DFT results

[MACE-MPA-0 (machine-learned potential)] NbTi₂Zr₄N₇ [R3̄m], +1% (0001) biaxial strain: mean atomic volume = 11 Å3/atom